Computed values

r²SCAN gives Se substituting for P in CrNi5P [P4/mmm] (1 in 4) a density of states N(E) averaged over approximately E$_{F}$ ± 0.4 eV of 0.797 states/eV per atom, a degree of spin polarisation around E$_{F}$ of 55.02 %, a net μ$_{spin}$ per cell of 13.49 μB and a highest spin moment of any atom of 2.856 μB.
LDA gives In at the Si position ($\mathrm{In_{Si}}$) in Mo$_{4}$C$_{3}$Si [Pmm2] (1-in-4 replacement) a density of states N(E) averaged over approximately E$_{F}$ ± 0.4 eV of 0.409 states/eV per atom.
r²SCAN predicts that neutral C at an interstitial site ($\mathrm{C_{i}}$) in molybdenum mononitride [Pm$\bar{3}$m] (24-site supercell) has a density of states N(E) averaged over approximately E$_{F}$ ± 0.4 eV of 0.330 states/eV per atom.
PBEsol predicts that P at the C position ($\mathrm{P_{C}}$) (site 2 of 8) in Ta$_{5}$Ti$_{3}$C$_{8}$ [R3m] (x_P = 4.17%) has a density of states N(E) averaged over approximately E$_{F}$ ± 0.4 eV of 0.297 states/eV per atom.
OFR2 gives kotulskite (PdTe) [P63/mmc] a density of states N(E) averaged over approximately E$_{F}$ ± 0.4 eV of 0.541 states/eV per atom.
r2SCAN+D3(BJ) gives Br at the O position ($\mathrm{Br_{O}}$) in Ti$_{3}$SiO [Cmcm] (1-in-6 replacement) a density of states N(E) averaged over approximately E$_{F}$ ± 0.4 eV of 0.490 states/eV per atom.
r²SCAN predicts that W at the In position ($\mathrm{W_{In}}$) in rock-salt indium monoselenide [Fm$\bar{3}$m] (1-in-16 replacement) has a density of states N(E) averaged over approximately E$_{F}$ ± 0.4 eV of 0.368 states/eV per atom.
PBEsol predicts that a neutral Al monovacancy ($\mathrm{V_{Al}}$) (site 3 of 3) in Ca$_{2}$YAl$_{9}$ [R$\bar{3}$m] (48-site supercell) has a density of states N(E) averaged over approximately E$_{F}$ ± 0.4 eV of 0.436 states/eV per atom.
r2SCAN+SOC gives Ag2Cu [P-3m1] a density of states N(E) averaged over approximately E$_{F}$ ± 0.4 eV of 0.272 states/eV per atom.
optB88-vdW predicts that a neutral vanadium monovacancy ($\mathrm{v_{V}}$) (site 4 of 5) in V$_{11}$Fe [C2/m] (24-site supercell) has a density of states N(E) averaged over approximately E$_{F}$ ± 0.4 eV of 1.402 states/eV per atom.
PBEsol predicts that In5Sn2Bi4 [P2/m] has a density of states N(E) averaged over approximately E$_{F}$ ± 0.4 eV of 0.516 states/eV per atom.
LDA gives Y$_{3}$AuZn$_{2}$AlGa$_{2}$ [Amm2] a density of states N(E) averaged over approximately E$_{F}$ ± 0.4 eV of 0.489 states/eV per atom.
rSCAN gives Zr2WMo3 [R-3m] a density of states N(E) averaged over approximately E$_{F}$ ± 0.4 eV of 0.549 states/eV per atom.
r2SCAN+SOC predicts that Ti$_{2}$WC$_{2}$ [R3m] has a density of states N(E) averaged over approximately E$_{F}$ ± 0.4 eV of 0.270 states/eV per atom.
r²SCAN predicts that Ni$_{10}$Au$_{2}$In$_{3}$Co [Pmmm] has a density of states N(E) averaged over approximately E$_{F}$ ± 0.4 eV of 0.793 states/eV per atom, a degree of spin polarisation around E$_{F}$ of -57.60 %, a highest spin moment of any atom of 2.256 μB and an E$_{mix}$ (ref. Ni$_{5}$AuIn$_{2}$ and Ni$_{5}$AuCo$_{2}$, both I4/mmm) of 20.66 meV per atom.
r2SCAN+rVV10 predicts that Y substituting for Hf in 1T-HfTe2 [P-3m1] (1 in 9) (remark: doubtful) has a density of states N(E) averaged over approximately E$_{F}$ ± 0.4 eV of 0.183 states/eV per atom.
MVS gives a neutral Nb monovacancy ($\mathrm{v_{Nb}}$) (next to 3 Nb, 12 V and 1 Zr) in ZrNb$_{3}$V$_{8}$ [P3m1] (36-site supercell) a density of states N(E) averaged over approximately E$_{F}$ ± 0.4 eV of 1.166 states/eV per atom.
r²SCAN gives Hf at the Li position ($\mathrm{Hf_{Li}}$) in LiZr$_{3}$ [I4/mmm] (1-in-8 replacement) a density of states N(E) averaged over approximately E$_{F}$ ± 0.4 eV of 1.049 states/eV per atom.
r²SCAN predicts that HfTiNiSi$_{2}$ [Pmc2$_{1}$] has a density of states N(E) averaged over approximately E$_{F}$ ± 0.4 eV of 0.458 states/eV per atom, an isotropic shear modulus μ (Hill approximation) of 105.0 GPa, a VRH-averaged elastic modulus E of 261.1 GPa, an E$_{mix}$ (ref. Ti$_{2}$NiSi$_{2}$ and Hf$_{2}$NiSi$_{2}$, both P4/mbm) of 4.385 meV per atom, a VRH Poisson's ratio of 0.243 and a longitudinal sound velocity v$_{l}$ (polycrystalline) of 6.324 km s⁻¹.
HSE06 gives Ga substituting for Si in TaVSi [Pnma] (1 in 8) a density of states N(E) averaged over approximately E$_{F}$ ± 0.4 eV of 0.287 states/eV per atom.
HSE06 predicts that Co$_{7}$Al$_{11}$Ge [P1] (middle pair) has a density of states N(E) averaged over approximately E$_{F}$ ± 0.4 eV of 0.186 states/eV per atom.
r²SCAN predicts that Ti$_{4}$Co [I4/m] has a density of states N(E) averaged over approximately E$_{F}$ ± 0.4 eV of 1.207 states/eV per atom.
vdW-DF-cx+U+SOC predicts that EuZnAl$_{3}$ [F222] has a density of states N(E) averaged over approximately E$_{F}$ ± 0.4 eV of 0.276 states/eV per atom, a highest spin moment of any atom of 6.682 μB and a maximum absolute local orbital moment of 0.056 μB.
r2SCAN+SOC predicts that a neutral Y monovacancy ($\mathrm{V_{Y}}$) in MgYCu$_{4}$ [F$\bar{4}$3m] (24-site supercell) has a density of states N(E) averaged over approximately E$_{F}$ ± 0.4 eV of 0.490 states/eV per atom.
GAM gives Ag at the Au position ($\mathrm{Ag_{Au}}$) (next to 1 Au, 4 Bi, 4 Cu and 1 Sn) in Au$_{2}$Cu$_{2}$SnBi [I4mm] (1-in-10 replacement) a density of states N(E) averaged over approximately E$_{F}$ ± 0.4 eV of 0.343 states/eV per atom.
r²SCAN predicts that a neutral Ir monovacancy ($\mathrm{V_{Ir}}$) in MoIrSi [Pnma] (24-site supercell) has a density of states N(E) averaged over approximately E$_{F}$ ± 0.4 eV of 0.658 states/eV per atom.
HSE06 gives a neutral Ga monovacancy ($\mathrm{V_{Ga}}$) (12-fold site) in YNi$_{4}$Ga$_{6}$ [P$\bar{6}$m2] (33-site supercell) a density of states N(E) averaged over approximately E$_{F}$ ± 0.4 eV of 0.321 states/eV per atom.
r2SCAN+rVV10 gives a neutral native Rh interstitial ($\mathrm{Rh_{i}}$) in YRhBC [P4/nmm] (32-site supercell) a density of states N(E) averaged over approximately E$_{F}$ ± 0.4 eV of 0.407 states/eV per atom.
HSE06 predicts that neutral Ni on the Zn site ($\mathrm{Ni_{Zn}}$) in LaNi$_{4}$Zn$_{2}$ [I4/mmm] (28-site supercell) has a density of states N(E) averaged over approximately E$_{F}$ ± 0.4 eV of 0.421 states/eV per atom.
PBEsol gives Au at the Ti position ($\mathrm{Au_{Ti}}$) in delta′-dititanium nitride (1-in-20 replacement) a density of states N(E) averaged over approximately E$_{F}$ ± 0.4 eV of 0.545 states/eV per atom.
r2SCAN+SOC predicts that a neutral native Pt interstitial ($\mathrm{Pt_{i}}$) in Pt$_{2}$AgGa [P4/mmm] (32-site supercell) has a density of states N(E) averaged over approximately E$_{F}$ ± 0.4 eV of 0.276 states/eV per atom.
r²SCAN gives Sc4Rh8TlInAl2 [I4/mmm] a density of states N(E) averaged over approximately E$_{F}$ ± 0.4 eV of 0.271 states/eV per atom and an E$_{mix}$ (ref. Sc$_{2}$Rh$_{4}$InAl and Sc$_{2}$Rh$_{4}$TlAl, both P4/mmm) of 0.138 meV per atom.